DFT results

| compound | space group | case | functional | remark | result |
|---|---|---|---|---|---|
| cadmium tin sulfide (CdSnS3) | - | freestanding sheet, biaxial in-plane strain ε = +0.75% | DFT (PBEsol) | - | density of states N(E) averaged over approximately EF ± 0.2 eV 0.321 states/eV per atom |
| Pt6GeSi2 | P31m | - | AM05 | doubtful: the cell's symmetry or starting geometry may have kept it from a lower structure | density of states N(E) averaged over approximately EF ± 0.2 eV 0.183 states/eV per atom |
| WNbSe2Te2 | P3m1 | - | PBE+D3(BJ) | - | density of states N(E) averaged over approximately EF ± 0.2 eV 0.585 states/eV per atom |
| TiSSe | R3m | lattice fixed to that of MoSSe | optB88-vdW | - | density of states N(E) averaged over approximately EF ± 0.2 eV 0.347 states/eV per atom; average Fermi velocity 1.927 10⁵ m/s |
| intermetallic AlNi | R-3m | +4.5% (0001) biaxial strain | r2SCAN meta-GGA | - | density of states N(E) averaged over approximately EF ± 0.2 eV 0.360 states/eV per atom; average Fermi velocity 7.039 10⁵ m/s; E_strained − E_unstrained 40.87 meV/atom; mean biaxial stress (tension positive) 11.08 GPa |
| B2 AgSc | Pm-3m | - | DFT (PBEsol) | - | density of states N(E) averaged over approximately EF ± 0.2 eV 0.843 states/eV per atom; average Fermi velocity 4.422 10⁵ m/s; Voigt–Reuss–Hill shear modulus 33.91 GPa; Hill Young's modulus EH 90.93 GPa; C11 119.4 GPa; C12 83.21 GPa |
| intermetallic ScTiCo4 | F-43m | lattice fixed to that of ScZrCo4 | WC | - | density of states N(E) averaged over approximately EF ± 0.2 eV 1.333 states/eV per atom; electron spin polarization in an energy window around EF -32.00 %; maximum site-projected spin moment 0.779 Bohr magnetons |
| In2BAs3 | P3m1 | - | DFT (PBE) | - | density of states N(E) averaged over approximately EF ± 0.2 eV 0.069 states/eV per atom; Voigt–Reuss–Hill shear modulus 24.80 GPa; Hill Young's modulus EH 65.08 GPa; C11 79.74 GPa; C12 44.55 GPa; C13 35.31 GPa |
| ZrTaSi2 | Pmmm | - | DFT-LDA | - | density of states N(E) averaged over approximately EF ± 0.2 eV 0.541 states/eV per atom; average Fermi velocity 5.639 10⁵ m/s |
| magnesium osmium oxide (MgOsO3) | R-3 | - | DFT (PBEsol) | - | density of states N(E) averaged over approximately EF ± 0.2 eV 0.633 states/eV per atom |
| lead osmium arsenide (PbOsAs2) | R3m | at 4 GPa | DFT (PBEsol) | - | density of states N(E) averaged over approximately EF ± 0.2 eV 0.686 states/eV per atom; average Fermi velocity 4.490 10⁵ m/s |
| Al2PBi | R3m | - | DFT (PBE) | doubtful | density of states N(E) averaged over approximately EF ± 0.2 eV 0.047 states/eV per atom |
| LaNiGa2 | Cmmm | - | DFT-LDA | - | density of states N(E) averaged over approximately EF ± 0.2 eV 0.714 states/eV per atom |
| strontium zirconium iron oxide (Sr2ZrFeO6) | Fm-3m | - | DFT (PBE) | doubtful | density of states N(E) averaged over approximately EF ± 0.2 eV 0.363 states/eV per atom; electron spin polarization in an energy window around EF -99.98 %; maximum site-projected spin moment 1.605 Bohr magnetons |
| palladium nickel germanide (PdNiGe) | P4/nmm | +1.5% (001) biaxial strain | DFT (PBEsol) | - | density of states N(E) averaged over approximately EF ± 0.2 eV 0.169 states/eV per atom; E_strained − E_unstrained 4.685 meV/atom; mean biaxial stress (tension positive) 3.807 GPa |
| ordered Ta0.4Nb0.6N | R-3m | at 5 GPa | r2SCAN meta-GGA | - | density of states N(E) averaged over approximately EF ± 0.2 eV 0.430 states/eV per atom |
| Mn2Ge2Se3Te | Pm | - | rev-vdW-DF2 | - | density of states N(E) averaged over approximately EF ± 0.2 eV 0.279 states/eV per atom; electron spin polarization in an energy window around EF -15.90 %; maximum site-projected spin moment 4.258 Bohr magnetons |
| ordered Sn1.5Ge0.5C | P3m1 | - | DFT (PBE) | - | density of states N(E) averaged over approximately EF ± 0.2 eV 0.258 states/eV per atom |
| Th2Al | I4/mcm | - | DFT (PBEsol) | - | density of states N(E) averaged over approximately EF ± 0.2 eV 0.998 states/eV per atom; Voigt–Reuss–Hill shear modulus 30.52 GPa; Hill Young's modulus EH 80.43 GPa; C11 105.3 GPa; C12 56.12 GPa; C13 62.83 GPa |
| strontium copper oxide (SrCu2O3) | Cmmm | -2.4% (010) biaxial strain | r2SCAN meta-GGA | - | density of states N(E) averaged over approximately EF ± 0.2 eV 0.313 states/eV per atom; E_strained − E_unstrained 9.420 meV/atom; mean biaxial stress (tension positive) -4.696 GPa |
| ordered W0.6Mo0.4N | Cm | -1% (100) biaxial strain | r2SCAN meta-GGA | - | density of states N(E) averaged over approximately EF ± 0.2 eV 0.499 states/eV per atom; E_strained − E_unstrained 3.934 meV/atom; mean biaxial stress (tension positive) -6.315 GPa |
| Si3C | R3m | -1% uniaxial deformation along [0001] | DFT (PBE) | - | density of states N(E) averaged over approximately EF ± 0.2 eV 0.178 states/eV per atom; average Fermi velocity 6.151 10⁵ m/s; uniaxial normal stress (compression negative) -2.528 GPa |
| strontium titanium zirconium oxide (SrTi2ZrO6) | P4/mmm | at 8 GPa | r2SCAN meta-GGA | - | density of states N(E) averaged over approximately EF ± 0.2 eV 0.470 states/eV per atom |
| intermetallic Cu2Pt | R32 | - | r2SCAN+rVV10 | - | density of states N(E) averaged over approximately EF ± 0.2 eV 0.479 states/eV per atom |
| nickel silicide (NiSi) | Pmmn | +0.5% uniaxial deformation along [010] | DFT (PBEsol) | - | density of states N(E) averaged over approximately EF ± 0.2 eV 0.275 states/eV per atom; average Fermi velocity 5.901 10⁵ m/s |
| cobalt nickel germanide (CoNiGe2) | Pmn2_1 | +2% (001) biaxial strain | WC | - | density of states N(E) averaged over approximately EF ± 0.2 eV 0.441 states/eV per atom |
| copper selenide (CuSe) | P4/nmm | - | DFT-LDA | - | density of states N(E) averaged over approximately EF ± 0.2 eV 0.682 states/eV per atom; average Fermi velocity 4.690 10⁵ m/s |
| zirconium ruthenium nitride (Zr2RuN3) | P-3m1 | - | MS2 | - | density of states N(E) averaged over approximately EF ± 0.2 eV 0.325 states/eV per atom |
| WC-type NbN | P-6m2 | -1% biaxial strain in the (0001) plane | DFT (PBE) | - | density of states N(E) averaged over approximately EF ± 0.2 eV 0.107 states/eV per atom; E_strained − E_unstrained 5.404 meV/atom; mean biaxial stress (tension positive) -7.620 GPa |
| 2H-Ag | - | -1.5% (0001) biaxial strain | AM05 | - | density of states N(E) averaged over approximately EF ± 0.2 eV 0.290 states/eV per atom; average Fermi velocity 13.29 10⁵ m/s |
| PdCoOSe | R3m | -0.75% uniaxial strain along [0001] | r2SCAN meta-GGA | - | density of states N(E) averaged over approximately EF ± 0.2 eV 0.414 states/eV per atom; average Fermi velocity 2.973 10⁵ m/s |
| D022 TiAl3 | - | - | DFT-LDA | - | density of states N(E) averaged over approximately EF ± 0.2 eV 0.426 states/eV per atom; average Fermi velocity 4.642 10⁵ m/s |